Compound	Case	Method	Remark	Emission linewidth at 0 K for hole capture by the -2 charge state [eV]
monoclinic hafnia	H in an interstitial position next to a vacant O site (H$_\text{i}$–Va$_\text{O}$), on the O site with 4 Hf neighbours at a mean 2.20 Å, net spin 0 μB at charge -1 and 1 μB at charge -2	DFT (r2SCAN)	the host also self-traps holes; such values missed their lab check	0.45